PBE0-D3(BJ) on r2SCAN+rVV10 geometries predicts that the reaction Na-O + H2O → Na-OH + H-O of one molecule with one Na-O bond in a-Na2Si2O5 (single typical site, bond length 2.2 Å, first shell of target Na: 6 O, of leaving O: 1 Si and 3 Na, angles to the bond at O: 93°, 103°, 124°) (remark: a learned potential made the glass; the attacked bond doesn't fully break) has a theoretical gap of the cell at Γ (at the transition state) of 5.83 eV and a theoretical gap of the cell at Γ (in the product) of 5.69 eV.
PBE0-D3(BJ) on r2SCAN+rVV10 geometries gives the reaction La-O + H2O → La-OH + H-O of one molecule with one La-O bond in a-La2Si2O7 (single typical site, bond length 2.64 Å, first shell of target La: 8 O, of leaving O: 1 Si and 3 La, angles to the bond at O: 94°, 98°, 113°) (remark: a learned potential made the glass; the attacked bond doesn't fully break; a higher saddle may lie on the way) a theoretical gap of the cell at Γ (at the transition state) of 7.05 eV.
PBE0-D3(BJ) on r2SCAN+rVV10 geometries gives the reaction B-O + NH3 → B-NH2 + H-O of one molecule with one B-O bond in borophosphosilicate glass (BPSG) with 3 B and 2 P atoms per 14 Si atoms (Si28B6P4O75 cell) (one 1.36 Å bond screened for low product energy, nearest neighbours 3 O for the attacked B and 1 B plus 1 Si for the leaving O, whose bond angle is 149°) (remark: the glass is a bond-switching model) a theoretical gap of the cell at Γ (before the molecule comes) of 7.81 eV, a theoretical gap of the cell at Γ (with the molecule beside it, before it reacts) of 7.58 eV, a theoretical gap of the cell at Γ (at the transition state) of 7.53 eV and a theoretical gap of the cell at Γ (in the product) of 7.62 eV.
PBE0-D3(BJ) on r2SCAN+rVV10 geometries predicts that the reaction Si-N + HF → Si-F + H-N of one molecule with one Si-N bond in amorphous Hf2Si2O5N2 (at one 1.7 Å bond picked as typical, with the attacked Si bonded to 2 O and 2 N, and the leaving N to 3 Si at angles of 122° and 123° to the bond) (remark: a learned potential made the glass) has a theoretical gap of the cell at Γ (before the molecule comes) of 4.85 eV and a theoretical gap of the cell at Γ (with the molecule beside it, before it reacts) of 4.83 eV.
PBE0-D3(BJ) on r2SCAN+rVV10 geometries predicts that the reaction Si-F + HF → Si-F + HF of one molecule with one Si-F bond in fluorosilicate glass (SiOF) with 7 atomic percent fluorine (model composition Si36F8O68) (single 1.58 Å bond chosen as typical, d(Si–F) = 1.58 Å and d(Si–O) = 1.60, 1.60, 1.61 Å at the attacked Si, leaving F coordinated to 1 Si) (remark: the glass is a bond-switching model) has a theoretical gap of the cell at Γ (before the molecule comes) of 8.46 eV, a theoretical gap of the cell at Γ (with the molecule beside it, before it reacts) of 8.45 eV, a theoretical gap of the cell at Γ (at the transition state) of 8.41 eV and a theoretical gap of the cell at Γ (in the product) of 8.46 eV.
PBE0-D3(BJ) on r2SCAN+rVV10 geometries gives the reaction Si-H + NH3 → Si-NH2 + H2 of one molecule with one Si-H bond in amorphous SiCN:H with a hydrogen content of 21 at.% (simulation cell Si46N32C26H28) (at one 1.49 Å bond picked for a low product, with the attacked Si bonded to 1 H, 2 N and 1 C, and the leaving H to 1 Si) (remark: the glass is a bond-switching model; this glass's gap and easiest reactions may be those of defects) a theoretical gap of the cell at Γ (before the molecule comes) of 4.65 eV, a theoretical gap of the cell at Γ (with the molecule beside it, before it reacts) of 4.65 eV, a theoretical gap of the cell at Γ (at the transition state) of 4.66 eV and a theoretical gap of the cell at Γ (in the product) of 4.65 eV.
PBE0-D3(BJ) on r2SCAN+rVV10 geometries gives the reaction Si-Si + NH3 → Si-NH2 + H-Si of one molecule with one Si-Si bond in hydrogenated amorphous silicon carbide (SiC:H) with 42% H (modelled as Si40C44H60) (at one 2.21 Å bond picked as typical, with the attacked Si bonded to 1 H, 2 C and 1 Si, and the leaving Si to 3 C and 1 Si at angles of 88°, 100° and 115° to the bond) (remark: the glass is a bond-switching model) a theoretical gap of the cell at Γ (before the molecule comes) of 4.32 eV and a theoretical gap of the cell at Γ (with the molecule beside it, before it reacts) of 4.30 eV.
r2SCAN+rVV10 predicts that the reaction Si-N + NH3 → Si-NH2 + H-N of one molecule with one Si-N bond in a-Si3N4 (for one representative 1.84 Å Si–N bond, attacked Si coordinated by 4 N, leaving N by 3 Si, at 102° and 118° to the breaking bond) (remark: a learned potential made the glass; the highest of 2 saddles; a higher saddle may lie on the way) has a theoretical gap of the cell at Γ (at the transition state) of 3.23 eV.
PBE0-D3(BJ) on r2SCAN+rVV10 geometries predicts that the reaction Si-C + H2O → Si-OH + H-C of one molecule with one Si-C bond in amorphous SiCN:H with a hydrogen content of 39 at.% (simulation cell Si36N22C28H54) (single typical site: bond length 1.9 Å, Si under attack with 1 N and 3 C neighbors, departing C with 1 H and 3 Si neighbors and angles to the bond of 104°, 110° and 121°) (remark: the glass is a bond-switching model) has a theoretical gap of the cell at Γ (before the molecule comes) of 5.46 eV, a theoretical gap of the cell at Γ (with the molecule beside it, before it reacts) of 5.44 eV, a theoretical gap of the cell at Γ (at the transition state) of 5.42 eV and a theoretical gap of the cell at Γ (in the product) of 5.18 eV.
PBE0-D3(BJ) on r2SCAN+rVV10 geometries predicts that the reaction Si-H + H2 → Si-H + H2 of one molecule with one Si-H bond in hydrogenated amorphous silicon nitride (a-SiN:H, 20 at.% H, Si44N62H26 supercell) (one site selected for low TS energy, d(Si–H) = 1.49 Å, attacked Si with 1 H and 3 N neighbors, leaving H with 1 Si) (remark: the glass is a bond-switching model) has a theoretical gap of the cell at Γ (before the molecule comes) of 6.19 eV, a theoretical gap of the cell at Γ (with the molecule beside it, before it reacts) of 6.20 eV, a theoretical gap of the cell at Γ (at the transition state) of 6.12 eV and a theoretical gap of the cell at Γ (in the product) of 6.19 eV.
r2SCAN+rVV10 predicts that the reaction Si-N + NH3 → Si-NH2 + H-N of one molecule with one Si-N bond in amorphous Si2N2O (at one 1.87 Å bond picked for a low product, with the attacked Si bonded to 1 O and 3 N, and the leaving N to 3 Si at angles of 89° and 153° to the bond) (remark: a learned potential made the glass; the highest of 2 saddles) has a theoretical gap of the cell at Γ (at the transition state) of 3.36 eV.
PBE0-D3(BJ) on r2SCAN+rVV10 geometries predicts that the reaction Si-O + HF → Si-F + H-O of one molecule with one Si-O bond in bridged organosilica glass (SiCOH) with 25% CH2 and 75% O bridges (simulated as Si32C16O48H32) (one typical bond, r = 1.63 Å, θ(Si–O–Si) = 144°, nearest neighbors of attacked Si: 4 O, of leaving O: 2 Si) (remark: the glass is a bond-switching model; the highest of 2 saddles) has a theoretical gap of the cell at Γ (at the transition state) of 6.94 eV.
r2SCAN+rVV10 gives the reaction Si-CH3 + H2O → Si-OH + CH4 of one molecule with one Si-CH3 bond in Si27C18O45H54 model of organosilicate glass (SiCOH) with a methyl-to-silicon ratio of 2:3 (one bond chosen for a low TS, 1.83 Å long, coordination 3 O + 1 C at the attacked Si and 3 H + 1 Si at the leaving C, angles to the bond at that C 110°, 111°, 113°) (remark: the glass is a bond-switching model) a theoretical gap of the cell at Γ (before the molecule comes) of 6.12 eV, a theoretical gap of the cell at Γ (with the molecule beside it, before it reacts) of 5.95 eV, a theoretical gap of the cell at Γ (at the transition state) of 5.51 eV and a theoretical gap of the cell at Γ (in the product) of 5.99 eV.